First-principles data

HSE06 run on Ca₂AuGa (space group Fm3̄m) finished: computed band gap E_g = 0.00 eV
PBEsol run on TlSnBr₃ (space group R3c), Hg_{Tl} defect, 1 in 6 (remark: doubtful: the moment doesn't fit the electron count, so bands are partly filled on this k-mesh) finished: total spin magnetic moment of the cell = 0.542 Bohr magnetons, largest atomic spin magnetic moment = 0.069 Bohr magnetons